Formula  Case  Method  Remark  Average bond length at the Ca sites [angstrom]  Shortest bond distance involving calcium [angstrom]  Effective number of nearest neighbors around Ca  Largest calcium shift from the ideal position [angstrom]  Average bond length at the Mg sites [angstrom]  Shortest bond distance involving magnesium [angstrom]
rock-salt CaO with 4 Mg for Ca in 16 formula units  one quasi-random cell, stress-free, space group Cm  r²SCAN+rVV10  not checked against measurements  2.351  2.294  5.9  0.07  2.221  2.154